Simulation summary

crystal  system  functional  remark  result
N_O with added H near the a-Al2O3/a-InGaZnO4 interface  2.5 Å into the a-InGaZnO4 from interface 1  DFT-r2SCAN  one site in one model; the glass itself may hold the carrier; the passivant doesn't stay bonded at the defect; includes a wider rearrangement of the stack; the same calculation in HSE06 missed its lab check  (+4/0) charge transition level above the VBM of amorphous InGaZnO4 0.70 eV
wurtzite GaN with Lu on 16.7% of the cation sites  (0001) film at +3% biaxial strain, one quasi-random Ga40Lu8N48 cell, uniform polarization reversal through the layered hexagonal structure  r2SCAN+rVV10  this method missed its lab check; real films switch at far lower fields  intrinsic switching field from the maximum slope of the energy path, forward 26.7 MV/cm; backward intrinsic coercive field (maximum-slope estimate from the switching path) 26.9 MV/cm
interstitial H in amorphous Ga-Zn oxide (Ga:Zn = 1:5)  150-atom sample no. 6  HSE06 (relaxed in HSE06)  a learned potential made the glass; not checked against measurements; the RPA puts such levels lower in energy; corrected for the glass's own relaxation  (+1/-1) transition level below the conduction band minimum (most stable site for each charge state, hydride only for charge -1) -0.80 eV; depth of the thermodynamic transition level ε(+1/-1) below the CBM, using the most stable site for each charge -0.69 eV
splitting of Rh(CH2CHCH2)3* into Rh(CH2CHCH2)2* and CH2CHCH2* on the (111) face of rhodium with preadsorbed hydrogen at 12.7 × 10¹⁴ cm⁻²  simulation cell of 1.57 nm² in the surface plane  rev-vdW-DF2  this method missed its lab check on clean surfaces' barriers; any barrier to entering the layer is left out; DFT didn't follow the whole path  Ea,app (from the gas-phase reactant) -0.85 eV